| Crystal | Symmetry | Case | Theory | Remark | Result | experiment |
|---|---|---|---|---|---|---|
| AgBiSiSe4 | P1 | - | DFT-r2SCAN | - | energy difference ΔE with respect to the I-4 ordered configuration -5.311 meV per atom | - |
| Mg3 S1 Se2 | No. 156 | - | DFT-HSE06 | doubtful: it includes the strain energy of another functional's geometry | E<sub>f</sub> -1.5 eV per atom | - |
| L12 CrPt3 | Pm-3m | - | DFT-PBEsol | - | C<sub>12</sub> 206.2 GPa; C<sub>44</sub> 135.2 GPa; largest local spin magnetic moment μ<sub>spin</sub> 2.686 μB; ν (Hill average) 0.312; longitudinal wave velocity of the polycrystalline aggregate 4.764 km s⁻¹; polycrystalline transverse sound velocity 2.491 km s⁻¹ | ordered moment 2.22 μB (for Cr, 300 K, ordered alloy) |
| Mn1 Pd2 Pt9 | No. 123 | in the unit cell of MnCo<sub>2</sub>Pt<sub>9</sub> | AM05 | doubtful | magnetic moment 0.3 μB per atom | - |